Calculated properties

Compound & Symmetry & Functional & Bulk modulus [GPa] \\
\hline
BaSrZrPdO6 & F-43m, cubic & DFT (PBEsol) & 170 \\
BaRaCaWO6 & F-43m & DFT (PBEsol) & 123 \\